First-principles data

MoReS$_{3}$Se [Cm, monoclinic], neutral molybdenum antisite on the rhenium site ($\mathrm{Mo_{Re}}$) (next to 6 S), 24-atom cell by rVV10 (remark: doubtful: the average over energy may be far from the value at the Fermi level itself, and can even change the other way) → near-Fermi-level density of states (DOS, window half-width ≈ 0.4 eV) 0.472 states/eV per atom
Mn$_{2}$FeNi [I$\bar{4}$m2, tetragonal], cobalt substitutional on manganese ($\mathrm{Co_{Mn}}$) (site 1 of 2), 1 in 16 by r²SCAN → unit cell dimension a 3.606 Å, lattice constant c 7.847 Å, ⟨d$_{NN}$⟩ (dopant site, 12-fold coordination) 2.573 Å, change in average atomic volume -0.821 %
Ag$_{2}$InNiF$_{8}$ [P2/m, monoclinic], neutral fluorine vacancy defect ($\mathrm{Vac_{F}}$) (next to 1 In), 24-atom cell by r2SCAN+rVV10 → mean radial displacement of the defect's first coordination shell (positive outward) 0.270 Å, displacement d$_{max}$ of the most displaced host atom 0.469 Å
UV$_{2}$ [Fd$\bar{3}$m, cubic], neutral uranium vacancy defect ($\mathrm{Va_{U}}$), 24-atom cell, V-rich by r²SCAN → ΔE$_{f}$ 5.16 eV
Ti4NiAgAl6 [Imm2], neutral Ni-on-Al antisite (site 4 of 6), 24-atom cell, from the pure elements by GGA-PBEsol → ΔE$_{f}$ 0.28 eV
AsP, germanium substitutional on arsenic ($\mathrm{Ge_{As}}$) in a sheet, 6.25% Ge by HSE06 → electron affinity (EA) 4.62 eV
geikielite (MgTiO3) [R-3], Ag substituting for Mg, 1 in 8 by PET-OMat-S (machine-learned potential) → substitution energy 6.25 eV
tetragonal zircon BiVO$_{4}$, sulfur substitutional on oxygen ($\mathrm{S_{O}}$), 1 in 24 by HSE12 → calculated largest spacing between adjacent energy levels near the Fermi level 3.988 eV, calculated highest occupied to lowest unoccupied eigenvalue gap 3.988 eV